DFT results

Crystal	Space group	Method	Result
orthorhombic black P	-	optPBE-vdW	lowest optical phonon at the zone centre (negative if imaginary) 133.5 cm⁻¹
Zr2InC MAX phase	P63/mmc	DFT-HSE06	calculated band gap 0.00 eV